- KHBr2 (C2/c): GGA-PBEsol (remark: doubtful) hole mass (harmonic mean over directions) 1.188 m_e
- BaSeSO6 (R3): rVV10 (remark: doubtful) hole mass (harmonic mean over directions) 2.064 m_e